Simulation summary

a free-standing (001) film of 3 cation layers cut from β (C2/m) Ga2O3, indexed on a 12.2 × 3.0 × 5.8 Å cell, bare
functional: r2SCAN+rVV10
remark: this method missed its lab check; it may have no barrier to the lower form; only metastable
interlayer relaxation between cation layers 1 and 2 relative to the bulk (numbered from the surface with the higher vacuum level): 0.8 %
interlayer relaxation between cation layers 2 and 3 relative to the bulk (numbered from the surface with the higher vacuum level): 1.0 %

Ge(111):H (1 H per top Ge), etch step (*Ge)SiCl3 + HCl(g) → *GeH + SiCl4(g) (HCl breaking the last Si-Ge back bond), cell area 1.25 nm²
functional: transition-state theory on HSE06-D3(BJ)//r2SCAN+rVV10 with a ωB97M-V cluster correction
remark: r2SCAN+rVV10 missed its lab check on barriers
decadic logarithm of the barrier-crossing frequency per vacant site in s⁻¹ from the gas at 1 Torr and 25 °C: -31.7
decadic logarithm of the barrier-crossing frequency per vacant site in s⁻¹ from the gas at 1 Torr and 250 °C: -16.9
decadic logarithm of the barrier-crossing frequency per vacant site in s⁻¹ from the gas at 1 Torr and 600 °C: -9.0
log10 of the forward rate constant (s⁻¹) at 25 °C, starting from the adsorbed reactant: -26.6
log10 of the forward rate constant (s⁻¹) at 250 °C, starting from the adsorbed reactant: -10.6